First-principles data

Compound  System  Method  Remark  Result
an O vacancy near the interface of SiO2 on the polar faces of 4H-SiC  4.0 Å into the amorphous SiO2 from interface 1, the Si face, (0001), of 4H-SiC against SiO2, at a site bonded to 2 Si  HISS  one site in one model; one charge is only metastable; a nearby site is lower; a lower state of another sort isn't counted; the same calculation in HSE06 missed its lab check  +2/+1 trap level above the valence band edge of 4H-SiC -0.04 eV
Mo(321) surface reaction H* + Al(CH3)* → CH4* + Al*  -  optB88-vdW//rev-vdW-DF2  the same calculation in rev-vdW-DF2 missed its lab check; a lower path, on which other bonds change too, may exist  activation barrier with respect to the separately adsorbed reactants 1.88 eV